Compound; Case; Functional; Remark; Result
*TiI4 + *SiI3 → *TiI3 + *SiI4 on Si-terminated C54-type TiSi2(111); -; harmonic transition-state theory on optB88-vdW//rev-vdW-DF2; "the same calculation in rev-vdW-DF2 missed its lab check on barriers; close to its periodic image, so may depend on the cell's size"; "base-10 logarithm of the per-site forward rate constant in s⁻¹ at 200 °C and unit coverages 4.9; base-10 logarithm of the per-site forward rate constant in s⁻¹ at 300 °C and unit coverages 6.2; base-10 logarithm of the per-site forward rate constant in s⁻¹ at 400 °C and unit coverages 7.2; 300 °C reverse rate constant per site at unit coverages, log10(k/s⁻¹) 11.7"
fluorinated anatase TiO2(001), with 4.7 terminal F per nm²; etch step HCl(g) → Cl (on 1 Ti) + H (on 1 O) (HCl splitting its H-Cl bond, starting over Ti and O), 1.28 nm² cell; transition-state theory on ωB97M-V//r2SCAN+rVV10; not checked against measurements; "log10 of the rate per vacant site in s⁻¹ for barrier crossing from the gas phase, 1 Torr and 25 °C 2.6; log10 of the rate per vacant site in s⁻¹ for barrier crossing from the gas phase, 1 Torr and 250 °C 2.8; log10 of the rate per vacant site in s⁻¹ for barrier crossing from the gas phase, 1 Torr and 600 °C 3.1; common logarithm of the elementary-step rate constant in s⁻¹ at 25 °C, referenced to the adsorbed state 9.3; common logarithm of the elementary-step rate constant in s⁻¹ at 250 °C, referenced to the adsorbed state 10.8"